{"compound": "amorphous 1:1:4 indium-gallium-zinc oxide", "system": "O atom (bonded to 4 Zn at 1.90 to 2.05 Å), melt-quench model no. 3, without defects", "method": "r2SCAN with semicore states", "remark": "such values missed their lab check; a learned potential made the glass", "¹⁷O quadrupolar coupling constant C_Q [MHz]": 2.66}
{"compound": "Cl on O's site in amorphous In-Ga-Zn oxide (In:Ga:Zn = 2:1:1)", "system": "at an O site originally bonded to Ga at 1.87 Å, Zn at 2.00 Å, In at 2.06 Å, Zn at 2.09 Å, Fermi level at the conduction band minimum, against ½Cl2 and ½O2", "method": "HSE06 hybrid DFT", "remark": "a learned potential made the glass; not checked against measurements; one site in one model; may include the glass's own relaxation", "defect formation energy, q = +1 [eV]": 2.41, "defect formation energy, q = -1 [eV]": 3.69}